DFT results

rev-vdW-DF2 run on Ru(Me-amd)(CO) adsorbed on Ru(10-15), Me-amd: N,N'-dimethylacetamidinate finished: minimum Ru(ads)-Ru(surf) bond distance = 2.45 Å, shortest adsorbate-to-substrate N–Ru bond distance = 2.10 Å, shortest adsorbate-to-substrate C–Ru bond distance = 2.07 Å, Ru–N bond length in the adsorbate = 2.17 Å, longest C-N bond length in the adsorbate = 1.48 Å, carbon–carbon bond length in the adsorbate = 1.50 Å